First-principles data

1. TS2 for W–O cleavage in WO2(OH)-OWO2OH (WO3 cluster model) by F⁻ in water, 2 further explicit waters, etchant at 1 mol/L, a path on which the metal first binds the new group; at this point: W-O breaks and H transfer: ωB97M-V/SMD//B3LYP-D4 W-O Wiberg bond order (bond to the leaving group) 0.15, intrinsic atomic orbital charge on the central W 2.10 e, intrinsic atomic orbital charge on the leaving O -0.79 e